First-principles data

Formula, System, Method, "Δμ per cell along the outward normal (final minus initial surface, any gaseous product removed) [e Å]"
F-Si(110) surface with each top Si atom singly terminated, "etch step (*Si)(*SiF)2SiF + Cl2(g) → (*Si)(*SiF)SiClF + *SiClF (Cl2 breaking the Si-Si chain bond), cell area 1.25 nm²", r2SCAN+rVV10, 0.03